Calculated properties

Task: estimate the DFT-r2SCAN result for CoMnN₂ (R3̄m).
Answer: formation energy -0.15 eV/atom